First-principles data

When Cs2LiMnO4 (Cmc21) is calculated with r2SCAN+U, the average volume per atom is 18.5 Å^3/atom.